Simulation summary

r²SCAN+rVV10 predicts that a film of TaNi2(001) on Sb2TeSe2(0001) (remark: this method failed a lab check: work of separation) has a work of separation of 1.82 J/m².
r²SCAN+rVV10 predicts that a film of LaSn3(100) on TiGa3(101) has a work of separation of 2.08 J/m², a shortest distance across of 2.68 Å and a contact potential of 0.06 eV.
r²SCAN+rVV10 gives P-3m1 CaCd2As2(10-11) on I4/mmm Ba2ZrO4(001) a work of separation of 0.88 J/m², a shortest distance across of 2.31 Å and an interface dipole of 2.92 eV.
r²SCAN+rVV10 predicts that a film of Ti3Al(0001) on TeO3(0001) (remark: this method failed a lab check: work of separation) has a work of separation of 8.59 J/m².
r²SCAN+rVV10 predicts that a film of SrPd5(0001) on TiSe2(0001) has a work of separation of 1.72 J/m², a shortest distance across of 2.48 Å and a contact potential of -1.60 eV.
r²SCAN+rVV10 gives a film of HfB12(110) on RbNdS2(10-14) (remark: this method failed a lab check: work of separation) a work of separation of 1.26 J/m².
r²SCAN+rVV10 gives Fm-3m Co2FeGa(110) on I4/mmm Pt2Si(112) a work of separation of 4.09 J/m², a shortest distance across of 2.36 Å and a contact potential of -0.58 eV.
r²SCAN+rVV10 predicts that a film of V3Sn(111) on Ba4Ta2O9(0001) (remark: this method failed a lab check: work of separation) has a work of separation of 1.26 J/m².
r²SCAN+rVV10 predicts that a film of PrPt2(100) on SrMnO3(100) (remark: this method failed a lab check: work of separation) has a work of separation of 4.07 J/m².
r²SCAN+rVV10 gives P-3m1 SrMg2N2(10-11) on P3121 B2O3(01-11) a work of separation of 1.20 J/m², a shortest distance across of 1.47 Å and an interface dipole of -1.57 eV.
r²SCAN+rVV10 predicts that P63/mmc Ru(0001) on P4/mmm K2PdCl4(001) (remark: this method failed a lab check: work of separation) has a work of separation of 0.22 J/m².
r²SCAN+rVV10 gives a film of PrPt2(100) on BaHCl(001) (remark: this method failed a lab check: work of separation) a work of separation of 0.60 J/m².